At the GGA-PBEsol level, tetragonal Hf5TaFe4 (P4/mmm, tetragonal) shows a density of states within about 0.2 eV of the Fermi level of 0.580 states/eV per atom.
According to GGA-PBEsol, a neutral C vacancy in Sc4InGeC2 (P-6m2) (32-atom cell) has a density of states within about 0.4 eV of the Fermi level of 0.499 states/eV per atom.